Computed values

SnSi2N4 (P21/m), (010) surface, 7.6 Å film / PBEsol / ionization potential 5.66 eV